Calculated properties

Formula, Space group, Method, Largest single-site spin moment (m_max) [Bohr magnetons]
NaCdVO₄, Cmcm, PBE+U, 0.000